{"formula": "H loss from adsorbed cyclopentadienyl to give cyclo[CCHCHCHCH]* and H* on Si-terminated Mo₃Si(110)", "xc": "rev-vdW-DF2", "remark": "not checked against measurements", "surface reaction energy ΔE, each adsorbate in its own cell [eV]": 0.00}
{"formula": "breakdown of CHOH already adsorbed on ruthenium (101̄1) into CH* and OH*", "xc": "rev-vdW-DF2", "remark": "not checked against measurements", "surface reaction energy ΔE, each adsorbate in its own cell [eV]": -1.75}
{"formula": "amorphous SiO₂ with 4.1 OH/nm²", "case": "reaction O-[C4H12NSi]* + RuCp2 → O-Ru(C5H5)* + [C4H12NSi]C5H5 (RuCp2 = bis(cyclopentadienyl)ruthenium) at a full inhibitor layer of bis(dimethylamino)dimethylsilane (bound by SiMe2(NMe2)2 + H* → SiC4H12N* + C2H7N; 2.1 per nm²), less one molecule per cell,, 1.45 nm² cell", "xc": "ωB97M-V//r²SCAN+rVV10", "remark": "not checked against measurements; one patch of a glass that a learned potential made; the reference layer relaxed to a lower form; the slab has a lower form", "reaction energy before product desorption, relative to the separated reactants [eV]": 2.55, "reaction energy including product desorption, relative to the separated reactants [eV]": 3.60}
{"formula": "Mo(110) (clean surface)", "case": "reaction BuPO3H2 → PC4H11O2* + O* (BuPO3H2 = butylphosphonic acid), 1.12 nm² cell", "xc": "rev-vdW-DF2//r²SCAN+rVV10", "remark": "not checked against measurements", "reaction energy from the separated reactants to the adsorbed products, with the surface annealed [eV]": -3.29}
{"formula": "*OOH → *O₂ + *H over Ir(111)", "xc": "rev-vdW-DF2", "remark": "not checked against measurements", "surface reaction energy ΔE, each adsorbate in its own cell [eV]": -0.48}
{"formula": "a-Si₃N₄ with 4.3 NH₂/nm² and 4.3 NH/nm²", "case": "reaction Mo(PhEt)2 → Mo(PhEt)* + PhEt (Mo(PhEt)2 = bis(ethylbenzene)molybdenum) at a full inhibitor layer of acetic acid (bound by AcOH + NH2* → C2H3O2* + NH3; 4.3 per nm²), less one molecule per cell,, 1.16 nm² cell", "xc": "ωB97M-V//r²SCAN+rVV10", "remark": "not checked against measurements; its edge-sharing tetrahedra may be unusually reactive; one patch of a glass that a learned potential made; other bonds change too; the slab has a lower form", "reaction energy including product desorption, relative to the separated reactants [eV]": 0.87}
{"formula": "W(110) (clean surface)", "case": "reaction C4H7O* + H2O → butanal + OH* at a full inhibitor layer of butanal (bound by butanal → C4H7O* + ½ H2; 4.0 per nm²), 1.48 nm² cell", "xc": "RPBE//r²SCAN+rVV10", "remark": "r2SCAN+rVV10 missed its lab check on layers' densities and losses", "reaction energy before product desorption, relative to the separated reactants [eV]": 0.46}
{"formula": "elementary step CCHCHCHCCH₂CH₂CO* + O* → CCHCHCHCCHCH₂CO* + OH* on Rh(211)", "xc": "optB88-vdW//rev-vdW-DF2", "remark": "not checked against measurements", "surface reaction energy ΔE, each adsorbate in its own cell [eV]": -0.50}